First-principles data

ordered Sn0.2Si0.8C (space group #82), pressurized to 3 GPa by PET-OMat-S (machine-learned potential) → volume 11.3 Å³/atom
K2TaBiO6 (space group Fm-3m), on the lattice of K2TaNbO6 by DFT (r2SCAN) (remark: without LO-TO splitting) → highest zone-center phonon frequency 927 cm-1
gallium(II) sulfide (space group #194), wurtzite-type initial configuration by PBE+D3(BJ) → density of states within about 0.2 eV of the Fermi level 0.367 states/eV per atom, mean Fermi velocity 6.565 10⁵ m/s, energy relative to the P-6m2 structure 282.9 meV/atom
In4N3As (space group #25) by DFT (r2SCAN) (remark: doubtful: the k-mesh, or the interpolation on it, may be too coarse) → density of states within about 0.2 eV of the Fermi level 0.095 states/eV per atom